Calculated properties

| formula | space group | system | method | remark | result |
|---|---|---|---|---|---|
| rutile SnO₂ | No. 136 | Sn vacancy defect neighboring F substituting for O, -2 charge state, S = 1/2, symmetry close to C1 | DD-PBE0 on HSE06 geometries | - | sum of F atomic spin populations 0.00 electrons; sum of O atomic spin populations 1.01 electrons; sum of Sn atomic spin populations -0.01 electrons |
| wurtzite GaN | P63mc | F on N's site next to a vacancy of Ga, charge +2, spin 3/2, about Cs symmetry | PBEsol on HSE06 geometries | a state with opposed spins is lower; the ground state is unsure | sum of F atomic spin populations 0.01 electrons; sum of Ga atomic spin populations 0.02 electrons; sum of N atomic spin populations 2.98 electrons |
| m-HfO₂ | - | N interstitial neighboring F substituting for O, charge state +1, total spin 1/2, O site with CN = 3 (avg. O–Hf 2.08 Å), point group ≈ C1 | r²SCAN on HSE06 geometries | this charge is never the stable one | sum of F atomic spin populations 0.00 electrons; sum of Hf atomic spin populations -0.01 electrons; sum of N atomic spin populations 0.71 electrons; sum of O atomic spin populations 0.30 electrons |
| ordered Hf₀.₅Zr₀.₅O₂ | No. 7 | O vacancy defect neighboring F substituting for O, polar orthorhombic phase, Hf and Zr in alternate (001) planes, charge 0, spin 1/2, on the O site with 2 Hf and 1 Zr at a mean 2.11 Å and the O site with 2 Hf and 2 Zr at a mean 2.19 Å, about C1 symmetry | PBEsol on HSE06 geometries | - | sum of F atomic spin populations 0.01 electrons; sum of Hf atomic spin populations 0.32 electrons; sum of O atomic spin populations 0.28 electrons; sum of Zr atomic spin populations 0.39 electrons |
| bixbyite In2O3 | Ia-3 | Ge on In's site next to interstitial F, charge +1, spin 1/2, on the In site with 6 O at a mean 2.18 Å, about C1 symmetry | DD-PBE0 on HSE06 geometries | a lower, rearranged state exists | sum of F atomic spin populations 0.05 electrons; sum of Ge atomic spin populations -0.01 electrons; sum of In atomic spin populations -0.01 electrons; sum of O atomic spin populations 0.97 electrons |
| alpha-quartz SiO₂ | - | H interstitial neighboring F substituting for O, +1 charge state, S = 1/2, symmetry close to C1 | DD-PBE0 on HSE06 geometries | this charge is never the stable one | sum of F atomic spin populations 0.00 electrons; sum of H atomic spin populations 0.77 electrons; sum of O atomic spin populations 0.21 electrons; sum of Si atomic spin populations 0.01 electrons |
| monoclinic Ga₂O₃ | - | Ga vacancy defect neighboring F substituting for O, charge 0, spin 1, on the Ga site with 4 O at a mean 1.84 Å and the O site with 3 Ga at a mean 1.91 Å, about C1 symmetry | HSE06 | - | sum of F atomic spin populations 0.00 electrons; sum of Ga atomic spin populations -0.04 electrons; sum of O atomic spin populations 2.04 electrons |
| diamond cubic Si | - | F interstitial neighboring the vacancy, net charge 0, electron spin 1/2, roughly Cs local symmetry | r²SCAN on HSE06 geometries | - | sum of F atomic spin populations 0.04 electrons; sum of Si atomic spin populations 0.96 electrons |
| zinc-blende Si₀.₅Ge₀.₅ | No. 216 | F interstitial, ordered alloy, charge state 0, S = 1/2, approximately Cs symmetry | DD-PBE0 on HSE06 geometries | this charge is never the stable one | sum of F atomic spin populations 0.03 electrons; sum of Ge atomic spin populations 0.56 electrons; sum of Si atomic spin populations 0.41 electrons |